Calculations on trigonal AgCuZn$_3$ in P3m1 with PET-OMAD-S (machine-learned potential) yield an E$_{form}$ of 0.0 eV/atom.

Calculations on rock salt scandium bismuthide in Fm$\bar{3}$m with revPBE (remark: doubtful: it includes the strain energy of another functional's geometry) yield an E$_{form}$ of -0.6 eV/atom.